Q: What does r2SCAN+D3(BJ) give for a neutral O interstitial in Ge3As2P [C2/m] (36-atom cell, from the pure elements)?
A: The formation enthalpy is -2.00 eV.

Q: What does HSE06 give for the neutral Li_i defect in LiVO2 [I41/amd] (pure-element reservoirs, 32-atom supercell) (remark: doubtful: it includes the strain energy of another functional's geometry)?
A: The formation enthalpy is 1.27 eV.